Q: What does r2SCAN+rVV10 give for TlPbTe2Cl2 in Cmcm?
A: The least plasma energy over polarisations is 0.03 eV, the share of sunlight that a flat surface absorbs is 46 %, the plasmonic quality −ε1/ε2 at 1550 nm is 3.42, the reflectance at 1550 nm is 70 % and the contrast of the reflectance between polarisations at 1550 nm is 73 points.

Q: What does DFT-PBE give for TiTa2 in I4/mmm (wavelength: 633, thickness: 10)?
A: The least plasma energy over polarisations is 5.34 eV, the reflectance at 633 nm is 50 %, the plasmonic quality −ε1/ε2 at 633 nm is 0.27, the lightness L* is 72, the redness a* is 5 and the yellowness b* is -3.

Q: What does DFT-PBEsol give for NiGaGe in F-43m (wavelength: 300, thickness: 10)?
A: The least plasma energy over polarisations is 7.21 eV, the ratio of the second-greatest to the greatest of the three principal plasma energies is 1, the reflectance at 300 nm is 49 %, the plasmonic quality −ε1/ε2 at 300 nm is 0.20, the lightness L* is 82 and the redness a* is -7.

Task: estimate the DFT-PBEsol result for NbNiP8 in P-31c (wavelength: 633, thickness: 10).
Answer: least plasma energy over polarisations 2.59 eV, ratio of the second-greatest to the greatest of the three principal plasma energies 1, reflectance at 633 nm 55 %, plasmonic quality −ε1/ε2 at 633 nm 0.00, lightness L* 77 and redness a* 2

Q: What does DFT-PBEsol give for Ba2BiPtO6 in Fm-3m (wavelength: 633, thickness: 200)?
A: The least plasma energy over polarisations is 2.61 eV, the width of the clear window above the lowest plasmon is 0.68 eV, the reflectance at 633 nm is 36 %, the plasmonic quality −ε1/ε2 at 633 nm is 0.00, the lightness L* is 66 and the redness a* is 1.

Q: What does DFT-PBEsol give for Mg5Hg4Sb in P4/mmm (wavelength: 633, thickness: 10)?
A: The least plasma energy over polarisations is 6.23 eV, the reflectance at 633 nm is 88 %, the plasmonic quality −ε1/ε2 at 633 nm is 2.25, the lightness L* is 93, the redness a* is 2 and the yellowness b* is 13.

Task: estimate the DFT-r2SCAN result for Na2Zr5Se8 in C2/m.
Answer: least plasma energy over polarisations 2.48 eV, share of sunlight that a flat surface absorbs 55 %, plasmonic quality −ε1/ε2 at 633 nm 0.00, reflectance at 633 nm 20 %, transmittance of daylight through a film 10 nm thick 73 % and contrast of the reflectance between polarisations at 633 nm 7 points

Q: What does DFT-r2SCAN give for BiO (bismuth monoxide) in R-3m (wavelength: 633, thickness: 10)?
A: The least plasma energy over polarisations is 0.75 eV, the reflectance at 633 nm is 36 %, the plasmonic quality −ε1/ε2 at 633 nm is 0.00, the lightness L* is 69, the redness a* is -6 and the yellowness b* is 11.

Q: What does DFT-r2SCAN give for AgBr2 in C2/m (wavelength: 700, thickness: 10)?
A: The least plasma energy over polarisations is 0.35 eV, the width of the clear window above the lowest plasmon is 0.61 eV, the reflectance at 700 nm is 40 %, the plasmonic quality −ε1/ε2 at 700 nm is 0.32, the lightness L* is 69 and the redness a* is -3.

Q: What does DFT-r2SCAN give for Ra3BaPt2 in R3m (wavelength: 633, thickness: 10)?
A: The least plasma energy over polarisations is 2.54 eV, the ratio of the second-greatest to the greatest of the three principal plasma energies is 0.99, the reflectance at 633 nm is 41 %, the plasmonic quality −ε1/ε2 at 633 nm is 0.21, the lightness L* is 65 and the redness a* is 2.

Task: estimate the r2SCAN+rVV10 result for NaCu2S2 in P-3m1.
Answer: least plasma energy over polarisations 1.57 eV and plasmonic quality −ε1/ε2 at 633 nm 0.00

Task: estimate the DFT-PBE result for BaPtGa in Pnma (wavelength: 633, thickness: 10).
Answer: least plasma energy over polarisations 2.58 eV, reflectance at 633 nm 56 %, plasmonic quality −ε1/ε2 at 633 nm 0.25, lightness L* 77, redness a* 1 and yellowness b* 5

Q: What does DFT-PBE give for NaCuAs in P63/mmc (wavelength: 1550, thickness: 10)?
A: The least plasma energy over polarisations is 2.48 eV, the width of the clear window above the lowest plasmon is 0.20 eV, the reflectance at 1550 nm is 74 %, the plasmonic quality −ε1/ε2 at 1550 nm is 1.14, the lightness L* is 64 and the redness a* is 44.

Task: estimate the DFT-PBEsol result for MgCuGe in P4/nmm (wavelength: 300, thickness: 10).
Answer: least plasma energy over polarisations 4.99 eV, ratio of the second-greatest to the greatest of the three principal plasma energies 1, width of the clear window above the lowest plasmon 0.00 eV, reflectance at 300 nm 63 %, plasmonic quality −ε1/ε2 at 300 nm 0.76 and lightness L* 67

Q: What does DFT-PBEsol give for SrTlPb2 in P4/mmm (wavelength: 532, thickness: 10)?
A: The least plasma energy over polarisations is 6.21 eV, the reflectance at 532 nm is 79 %, the plasmonic quality −ε1/ε2 at 532 nm is 1.64, the lightness L* is 91, the redness a* is 0.00 and the yellowness b* is 1.

Q: What does DFT-PBEsol give for Ca2MgIn3 in P3m1 (wavelength: 300, thickness: 10)?
A: The least plasma energy over polarisations is 3.25 eV, the reflectance at 300 nm is 61 %, the plasmonic quality −ε1/ε2 at 300 nm is 1.02, the lightness L* is 82, the redness a* is 1 and the yellowness b* is 1.

Q: What does r2SCAN+rVV10 give for AgAl4 in P63/mmc (wavelength: 633, thickness: 10)?
A: The least plasma energy over polarisations is 7.63 eV, the reflectance at 633 nm is 84 %, the plasmonic quality −ε1/ε2 at 633 nm is 1.31, the lightness L* is 94, the redness a* is -1 and the yellowness b* is -1.

Task: estimate the DFT-PBEsol result for Sr2PdSiC6 in R3m (wavelength: 800, thickness: 10).
Answer: least plasma energy over polarisations 1.07 eV, reflectance at 800 nm 64 %, plasmonic quality −ε1/ε2 at 800 nm 0.97, lightness L* 78, redness a* 1 and yellowness b* 22

Task: estimate the DFT-PBEsol result for NiSnTe in F-43m (wavelength: 633, thickness: 10).
Answer: least plasma energy over polarisations 2.05 eV, reflectance at 633 nm 63 %, plasmonic quality −ε1/ε2 at 633 nm 0.08, lightness L* 83, redness a* 0.00 and yellowness b* 2

Q: What does DFT-PBEsol give for ScTiC2 in R-3m (wavelength: 633, thickness: 10)?
A: The least plasma energy over polarisations is 5.59 eV, the ratio of the second-greatest to the greatest of the three principal plasma energies is 1, the reflectance at 633 nm is 53 %, the plasmonic quality −ε1/ε2 at 633 nm is 0.30, the lightness L* is 76 and the redness a* is 1.

Task: estimate the DFT-r2SCAN result for ε-tantalum nitride in P-62m.
Answer: least plasma energy over polarisations 3.21 eV, share of sunlight that a flat surface absorbs 54 %, plasmonic quality −ε1/ε2 at 633 nm 0.00, reflectance at 633 nm 43 % and transmittance of daylight through a film 10 nm thick 31 %

Q: What does DFT-r2SCAN give for Sr2Cu3O5 in Immm?
A: The least plasma energy over polarisations is 0.27 eV, the share of sunlight that a flat surface absorbs is 61 %, the plasmonic quality −ε1/ε2 at 633 nm is 0.00, the reflectance at 633 nm is 37 % and the contrast of the reflectance between polarisations at 633 nm is 73 points.

Task: estimate the DFT-r2SCAN result for TlBa2TeO6 in C2/m.
Answer: least plasma energy over polarisations 2.76 eV, share of sunlight that a flat surface absorbs 73 % and transmittance of daylight through a film 200 nm thick 7 %

Task: estimate the r2SCAN+rVV10 result for YInTe in P4/nmm.
Answer: least plasma energy over polarisations 4.08 eV, share of sunlight that a flat surface absorbs 46 % and plasmonic quality −ε1/ε2 at 800 nm 0.50